{"compound": "O atom at the [1-100]-axis symmetric tilt grain boundary on the (11-22) plane of hcp Ru", "system": "one impurity atom per 0.95 nm²", "method": "r2SCAN", "remark": "not checked against measurements; the host has moments that may be an artifact", "ΔEFS, interstitial solute from bulk Ru to the cleaved surface, solute not relocated after cleavage (negative if bound) [eV]": -4.25}